Computed values

Within B3LYP-D4/C-PCM, the third transition state in the aqueous cleavage of the Si-N bond of Si(SiH3)3-NHSiH3 (a cluster model of silicon-rich nitride) by F⁻ (3 further explicit waters, etchant at 1 mol/L, associative path; at this point: Si-N breaks) (remark: the vibrations don't confirm a saddle) is found to have a length of the Si–N bond to the leaving group of 2.665 Å and an imag. freq. (abs. value) of 18 1/cm.
A C atom (in a molecule with no bond to the surface; bonded to 3 H and C) of intact adsorbed RuCpEt(CO)2 on (101)-oriented α-cristobalite SiO2 with a single-silanol surface concentration of 4.9 × 10¹⁴ cm⁻² (adsorbed at a surface density of 0.61 × 10¹⁴ per cm²) was studied in r2SCAN on r2SCAN+rVV10 geometries, where its atoms-in-molecules (AIM) charge on C in the ground state equals -0.03 e, its Bader charge on C in the core-hole state, including the charge of the hole equals -1.12 e and its Bader electron gain ΔN of the adsorbate in response to core ionization (overestimates the transferred charge) equals 0.04.
Within harmonic transition-state theory on r2SCAN+rVV10//rev-vdW-DF2, the reaction Mo((CH3)3CN)2(N(CH3)2)2* → Mo(CH3C(CH2)(CH3)N)((CH3)3CN)(N(CH3)2)2* + H* on Si-terminated tetragonal MoSi2(112) precovered with 19.4 Mo per nm² (simulation cell of 1.65 nm² in the surface plane) (remark: the same calculation in rev-vdW-DF2 missed its lab check on clean surfaces' barriers; an adsorbed state may be short-lived; may be too fast, as any rise to the separated fragments isn't counted) is found to have a log10 of the forward rate constant in s⁻¹ at 200 °C of 8.0, a log10 of the forward rate constant in s⁻¹ at 300 °C of 8.9 and a log10 of the forward rate constant in s⁻¹ at 400 °C of 9.6.
A vacancy of Zn in zinc-blende ZnSe (space group F-43m) (in its lowest form at each charge) was studied in hybrid DFT (HSE06) (remark: it may have changed its form; a charge isn't stable at this strain; not checked against measurements), where its E_v-referenced -1/-2 charge-state transition energy at -2% biaxial strain in the (001) plane, most favourable orientation equals 0.643 eV.
Within hybrid DFT (HSE06), a Sn substitutional on Ga neighboring a Be substitutional on Ga (SnGa–BeGa) in β-Ga2O3 (space group C2/m) (charge +1, spin 1/2, on the Ga site with 4 O at a mean 1.84 Å and the Ga site with 6 O at a mean 2.00 Å, about Cs symmetry, nucleus: Ga with 6 O at 1.94 to 2.09 Å, 4.18 Å from the atom with the most spin, mean of 2 alike) (remark: the isotropic part lacks core polarization) is found to have an isotropic hf interaction constant a of ⁶⁹Ga of -3.27 MHz and a Ga-69 dipolar hyperfine constant A_dip (A∥ = A_iso + 2A_dip) of 0.22 MHz.
An O atom (in a molecule with no bond to the surface; bonded to C and Si; one of 4 alike) of intact adsorbed Si(OEt)4 on β-Si3N4(0001) with 6.0 NH2 and 6.0 NH per nm² (coverage 0.67 per nm²) was studied in r2SCAN ΔSCF on r2SCAN+rVV10 geometries (remark: its lab check passed, but had no case like this), where its E_B(O 1s) (adsorbate-free surface E_vac = 0, calibrated to one experimental line) equals 537.05 eV.
P at a vacancy trap on the N sublattice of Ti2N (space group P42/mnm) (P neighboring 6 Ti, incl. N vacancy formation, μ_P from P2(g), μ_N from pure N) was studied in DFT (r2SCAN) (remark: not checked against measurements), where its solution energy without ZPE correction equals 2.21 eV and its ZPE-corrected solution energy equals 2.26 eV.
the C54 TiSi2(001)/bcc Ta(110) coincidence interface with W at a substitutional Si site (substituting on the most compressed Si site, one solute atom per 1.18 nm², matched at 6:15 surface cells, rotated by 10.7°, Ta strained by 1.6% and 0.2%, with a the shortest axis and c the longest) was studied in DFT (r2SCAN) (remark: not checked against measurements; an idealized interface, with no sites tried inside the Ta), where its segregation energy from substitutional solution in the TiSi2 bulk (negative when the solute is bound) equals -0.96 eV.
A Ga atom (bonded to 5 O; 3.03 Å from the defect) at interstitial H (charge -1; as H on metal; nearest metals In at 1.8 Å, Ga at 2.5 Å, Ga at 2.7 Å, Ga at 2.9 Å and Ga at 3.0 Å) in a-InGaO (In:Ga = 1:5) was studied in DFT (r2SCAN) (remark: such values missed their lab check; a learned potential made the glass; usually not the lowest form at this charge), where its ⁷¹Ga NMR quadrupolar coupling parameter C_Q equals -17.1 MHz and its asymmetry η_Q of the quadrupole coupling tensor equals 0.76.
the aqueous cleavage of the Ga-N bond of GaCl2(H2O)-NH2 (a cluster model of GaN) by HCl (3 further explicit waters, etchant at 1 mol/L, its parts already together, a path on which the metal first binds the new group) was studied in ωB97M-V/SMD//B3LYP-D4 (remark: this method missed its lab check; includes the metal's uptake of water; the metal may hold too few waters), where its ΔE_elec of TS1 (Ga-Cl formation) vs. separated reactants equals -58.4 kJ mol⁻¹ and its E_elec(TS2, Ga–N breaking and H transfer) − E_elec(separated reactants) equals -16.5 kJ mol⁻¹.
the CoCl2···SiHCl3 precursor complex on the gas-phase silylation pathway to Co(SiCl3)Cl + HCl (spin multiplicity 4) was studied in PW6B95-D3(BJ)//ωB97X-D3(BJ) (remark: not checked against measurements), where its enthalpy relative to the separated reactants at 298 K equals -33.1 kJ mol⁻¹.
Within HSE06 on r2SCAN geometries, InSb (F-43m) with Mg on 3.12% of the In sites (4.5×10²⁰ cm⁻³) (periodic array of neutral dopants, at the undoped r2SCAN+rVV10 lattice, no spin-orbit coupling) (remark: not checked against measurements) is found to have a root-mean-square matrix element for hole scattering by dopants, multiplied by the cell volume, at wavevector transfer 0.48 Å⁻¹ and 0.25 eV from the band edge of 21 eV Å³.